DFT results

1. hafnium oxide in P2$_1$/c, baddeleyite structure, axes a < b < c, β = 100°, in uniaxial strain normal to (100), lateral lattice held: r²SCAN (remark: past the first instability in r2SCAN) in-plane normal stress σ_[010] at σ$_{max}$ (+ for tension) 10.8 GPa, in-plane normal stress component orthogonal to [010] at the stress maximum (positive if tensile) 5.25 GPa, shortest interatomic distance d(Hf–O) at the highest stress for pairs that were neighbours before straining 2.06 Å, maximum Hf–O bond length at peak stress (bonds as defined in the unstrained crystal) 2.52 Å, min. O-O distance at max. stress (neighbors defined at zero strain) 2.57 Å, maximum O-O distance at maximum stress among pairs that are neighbors at zero strain 2.66 Å
2. iridium in Fm$\bar{3}$m, in uniaxial strain normal to (111), lateral lattice held: r²SCAN (remark: past the first instability in r2SCAN) in-plane normal stress σ_[1$\bar{1}$0] at σ$_{max}$ (+ for tension) 19.7 GPa, in-plane normal stress component orthogonal to [1$\bar{1}$0] at the stress maximum (positive if tensile) 19.7 GPa, min. Ir-Ir distance at max. stress (neighbors defined at zero strain) 2.72 Å, maximum Ir-Ir distance at maximum stress among pairs that are neighbors at zero strain 3.05 Å
3. titanium nitride in Fm$\bar{3}$m, in uniaxial strain normal to (111), lateral lattice held: r²SCAN (remark: past the first instability in r2SCAN) in-plane normal stress σ_[1$\bar{1}$0] at σ$_{max}$ (+ for tension) 12.3 GPa, in-plane normal stress component orthogonal to [1$\bar{1}$0] at the stress maximum (positive if tensile) 12.3 GPa, shortest interatomic distance d(Ti–N) at the highest stress for pairs that were neighbours before straining 2.47 Å, maximum Ti–N bond length at peak stress (bonds as defined in the unstrained crystal) 2.47 Å
4. ruthenium in P6$_3$/mmc, in biaxial tension in (10-10), equal strains in the plane, free along its normal: r²SCAN (remark: past the first instability in r2SCAN) in-plane normal stress σ_[$\bar{1}$2$\bar{1}$0] at σ$_{max}$ (+ for tension) 38.5 GPa, in-plane normal stress component orthogonal to [$\bar{1}$2$\bar{1}$0] at the stress maximum (positive if tensile) 50.9 GPa, min. Ru-Ru distance at max. stress (neighbors defined at zero strain) 2.65 Å, maximum Ru-Ru distance at maximum stress among pairs that are neighbors at zero strain 3.06 Å